DFT results

Q: What does r2SCAN + T-matrix and Boltzmann transport give for oxygen at an interstitial site in wurtzite GaN (neutral, averaged over directions) (remark: this method missed its lab check; rough, as an atom is too loosely held to be harmonic)?
A: The lattice thermal conductivity at 300 K (1e17 defects/cm³) is 240 W/(m K), the lattice thermal conductivity at 300 K (1e18 defects/cm³) is 232 W/(m K), the lattice thermal conductivity at 300 K (1e19 defects/cm³) is 192 W/(m K), the lattice thermal conductivity at 300 K (1e20 defects/cm³) is 98.3 W/(m K) and the lattice thermal conductivity at 300 K (1e21 defects/cm³) is 30.9 W/(m K).